Calculations on KCr5Te4Se4 [C2/m] with DFT (r2SCAN) yield a formation energy from the elements of -0.76 eV atom⁻¹.